DFT results

Au–Hg pair (neutral atoms, isolated), energies in the center-of-mass system, collision at zero impact parameter, lowest state found by scalar-relativistic r²SCAN (remark: not checked against measurements) → distance of closest approach (at 1000 eV) 0.798 Å, distance of closest approach (at 3000 eV) 0.600 Å
Ti–Cs pair (neutral atoms, isolated), energies in the center-of-mass system, collision at zero impact parameter, lowest state found by scalar-relativistic r²SCAN (remark: not checked against measurements; r2SCAN's free Ti atom has a configuration that isn't the lowest in CCSD(T)) → distance of closest approach (at 1 eV) 2.295 Å, distance of closest approach (at 3 eV) 2.059 Å, distance of closest approach (at 10 eV) 1.766 Å, distance of closest approach (at 30 eV) 1.477 Å, distance of closest approach (at 100 eV) 1.151 Å
Cl–Ar pair (neutral atoms, isolated), energies in the center-of-mass system, collision at zero impact parameter, lowest state found by scalar-relativistic CCSD(T) (remark: not checked against measurements; less sure, as one determinant describes the pair poorly) → distance of closest approach (at 3000 eV) 0.2866 Å
O–Ge pair (neutral atoms, isolated), energies in the center-of-mass system, collision at zero impact parameter, lowest state found by scalar-relativistic Hartree-Fock (remark: not checked against measurements) → distance of closest approach (at 1 eV) 1.309 Å, distance of closest approach (at 3 eV) 1.265 Å, distance of closest approach (at 10 eV) 1.165 Å, distance of closest approach (at 30 eV) 1.022 Å, distance of closest approach (at 100 eV) 0.813 Å, distance of closest approach (at 300 eV) 0.592 Å
Co–Pt pair (neutral atoms, isolated), energies in the center-of-mass system, collision at zero impact parameter, lowest state found by scalar-relativistic Hartree-Fock (remark: not checked against measurements; lacks spin-orbit coupling, which matters here) → distance of closest approach (at 3 eV) 1.868 Å, distance of closest approach (at 10 eV) 1.626 Å, distance of closest approach (at 30 eV) 1.373 Å, distance of closest approach (at 100 eV) 1.091 Å
Sr–Os pair (neutral atoms, isolated), energies in the center-of-mass system, collision at zero impact parameter, lowest state found by scalar-relativistic MP2 (remark: not checked against measurements; lacks spin-orbit coupling, which matters here; far from CCSD(T), as second order isn't enough) → distance of closest approach (at 1 eV) 1.877 Å, distance of closest approach (at 3 eV) 1.756 Å, distance of closest approach (at 10 eV) 1.598 Å, distance of closest approach (at 30 eV) 1.409 Å
Zn–Os pair (neutral atoms, isolated), energies in the center-of-mass system, collision at zero impact parameter, lowest state found by scalar-relativistic LDA (remark: not checked against measurements) → distance of closest approach (at 300 eV) 0.875 Å, distance of closest approach (at 1000 eV) 0.657 Å, distance of closest approach (at 3000 eV) 0.4843 Å
Ga–Bi pair (neutral atoms, isolated), energies in the center-of-mass system, collision at zero impact parameter, lowest state found by scalar-relativistic Hartree-Fock (remark: not checked against measurements) → distance of closest approach (at 300 eV) 0.935 Å, distance of closest approach (at 1000 eV) 0.690 Å, distance of closest approach (at 3000 eV) 0.506 Å
an isolated pair of neutral Co and La atoms, lowest electronic state found, head-on collision, by centre-of-mass energy by scalar-relativistic MP2 (remark: not checked against measurements) → distance of closest approach (at 100 eV) 1.053 Å, distance of closest approach (at 300 eV) 0.852 Å, distance of closest approach (at 1000 eV) 0.629 Å, distance of closest approach (at 3000 eV) 0.4521 Å
an isolated pair of neutral V and Ir atoms, lowest electronic state found, head-on collision, by centre-of-mass energy by scalar-relativistic PBE0 (remark: not checked against measurements; lacks spin-orbit coupling, which matters here) → distance of closest approach (at 1 eV) 1.591 Å, distance of closest approach (at 3 eV) 1.538 Å, distance of closest approach (at 10 eV) 1.424 Å, distance of closest approach (at 30 eV) 1.268 Å, distance of closest approach (at 100 eV) 1.054 Å
an isolated pair of neutral Ne and Sn atoms, lowest electronic state found, head-on collision, by centre-of-mass energy by scalar-relativistic PBE0 (remark: not checked against measurements) → distance of closest approach (at 1 eV) 2.051 Å, distance of closest approach (at 3 eV) 1.770 Å, distance of closest approach (at 10 eV) 1.478 Å, distance of closest approach (at 30 eV) 1.232 Å, distance of closest approach (at 100 eV) 0.974 Å, distance of closest approach (at 300 eV) 0.725 Å
Cs–Re pair (neutral atoms, isolated), energies in the center-of-mass system, collision at zero impact parameter, lowest state found by scalar-relativistic LDA (remark: not checked against measurements) → distance of closest approach (at 300 eV) 1.014 Å, distance of closest approach (at 1000 eV) 0.760 Å, distance of closest approach (at 3000 eV) 0.560 Å
an isolated pair of neutral O and Ni atoms, lowest electronic state found, head-on collision, by centre-of-mass energy by scalar-relativistic CCSD(T) (remark: not checked against measurements) → distance of closest approach (at 1 eV) 1.257 Å, distance of closest approach (at 3 eV) 1.211 Å, distance of closest approach (at 10 eV) 1.105 Å, distance of closest approach (at 30 eV) 0.950 Å, distance of closest approach (at 100 eV) 0.735 Å, distance of closest approach (at 300 eV) 0.552 Å
Al–Cs pair (neutral atoms, isolated), energies in the center-of-mass system, collision at zero impact parameter, lowest state found by scalar-relativistic Hartree-Fock (remark: not checked against measurements) → distance of closest approach (at 1 eV) 2.580 Å, distance of closest approach (at 3 eV) 2.239 Å, distance of closest approach (at 10 eV) 1.831 Å, distance of closest approach (at 30 eV) 1.483 Å, distance of closest approach (at 100 eV) 1.106 Å, distance of closest approach (at 300 eV) 0.809 Å
Se–Nb pair (neutral atoms, isolated), energies in the center-of-mass system, collision at zero impact parameter, lowest state found by scalar-relativistic LDA (remark: not checked against measurements) → distance of closest approach (at 1 eV) 1.715 Å, distance of closest approach (at 3 eV) 1.669 Å, distance of closest approach (at 10 eV) 1.555 Å, distance of closest approach (at 30 eV) 1.375 Å, distance of closest approach (at 100 eV) 1.115 Å, distance of closest approach (at 300 eV) 0.863 Å
isolated system of two neutral nitrogen atoms, energies in the center-of-mass system, collision at zero impact parameter, lowest state found by scalar-relativistic CCSD(T) (remark: not checked against measurements) → distance of closest approach (at 1 eV) 0.831 Å, distance of closest approach (at 3 eV) 0.814 Å, distance of closest approach (at 10 eV) 0.766 Å, distance of closest approach (at 30 eV) 0.682 Å, distance of closest approach (at 100 eV) 0.544 Å, distance of closest approach (at 300 eV) 0.386 Å
an isolated pair of neutral Cs and Tl atoms, lowest electronic state found, head-on collision, by centre-of-mass energy by scalar-relativistic ωB97M-V (remark: not checked against measurements; lacks spin-orbit coupling, which matters here) → distance of closest approach (at 1 eV) 2.576 Å, distance of closest approach (at 3 eV) 2.330 Å, distance of closest approach (at 10 eV) 1.990 Å, distance of closest approach (at 30 eV) 1.663 Å, distance of closest approach (at 100 eV) 1.327 Å
Ge–Cd pair (neutral atoms, isolated), energies in the center-of-mass system, collision at zero impact parameter, lowest state found by scalar-relativistic LDA (remark: not checked against measurements) → distance of closest approach (at 1 eV) 1.947 Å, distance of closest approach (at 3 eV) 1.821 Å, distance of closest approach (at 10 eV) 1.608 Å, distance of closest approach (at 30 eV) 1.374 Å, distance of closest approach (at 100 eV) 1.114 Å, distance of closest approach (at 300 eV) 0.883 Å
an isolated pair of neutral Be and F atoms, lowest electronic state found, head-on collision, by centre-of-mass energy by scalar-relativistic r²SCAN (remark: not checked against measurements) → distance of closest approach (at 1000 eV) 0.1893 Å, distance of closest approach (at 3000 eV) 0.0983 Å
Sc–Ni pair (neutral atoms, isolated), energies in the center-of-mass system, collision at zero impact parameter, lowest state found by scalar-relativistic MP2 (remark: not checked against measurements; far from CCSD(T), as second order isn't enough) → distance of closest approach (at 1 eV) 1.399 Å, distance of closest approach (at 3 eV) 1.358 Å, distance of closest approach (at 10 eV) 1.260 Å, distance of closest approach (at 30 eV) 1.112 Å
Ga–Cs pair (neutral atoms, isolated), energies in the center-of-mass system, collision at zero impact parameter, lowest state found by scalar-relativistic r²SCAN (remark: not checked against measurements) → distance of closest approach (at 1000 eV) 0.658 Å, distance of closest approach (at 3000 eV) 0.4664 Å
Br–Hg pair (neutral atoms, isolated), energies in the center-of-mass system, collision at zero impact parameter, lowest state found by scalar-relativistic PBE0 (remark: not checked against measurements) → distance of closest approach (at 1000 eV) 0.705 Å, distance of closest approach (at 3000 eV) 0.515 Å
an isolated pair of neutral Hg atoms, lowest electronic state found, head-on collision, by centre-of-mass energy by scalar-relativistic MP2 (remark: not checked against measurements) → distance of closest approach (at 1 eV) 2.388 Å, distance of closest approach (at 3 eV) 2.155 Å, distance of closest approach (at 10 eV) 1.882 Å, distance of closest approach (at 30 eV) 1.624 Å, distance of closest approach (at 100 eV) 1.329 Å, distance of closest approach (at 300 eV) 1.066 Å
an isolated pair of neutral He and Ru atoms, lowest electronic state found, head-on collision, by centre-of-mass energy by scalar-relativistic r²SCAN (remark: not checked against measurements) → distance of closest approach (at 1 eV) 1.712 Å, distance of closest approach (at 3 eV) 1.344 Å, distance of closest approach (at 10 eV) 1.089 Å, distance of closest approach (at 30 eV) 0.864 Å, distance of closest approach (at 100 eV) 0.626 Å, distance of closest approach (at 300 eV) 0.4414 Å